Compound, Space group, System, Functional, Remark, Result
Ni4PdSc, "F-43m, cubic", -, PBEsol, -, mean atomic volume 12.4 Å³ per atom
Cr2AgS4, C2/m, -, r²SCAN, -, density of electronic states g(E) within roughly 0.2 eV on either side of the Fermi level 0.363 states/eV per atom; degree of spin polarisation around EF 69.05 %; largest local spin magnetic moment μ_spin 2.844 μ_B
Ti3Cu8, "C2/m, monoclinic", -, optPBE-vdW, -, density of electronic states g(E) within roughly 0.4 eV on either side of the Fermi level 0.732 states/eV per atom; degree of spin polarisation around EF 3.37 %; largest local spin magnetic moment μ_spin 0.316 μ_B
MoWS3Se, "C2/m, monoclinic", "two-dimensional structure, layer count 3", vdW-DF-cx, doubtful, CBM depth below vacuum 4.07 eV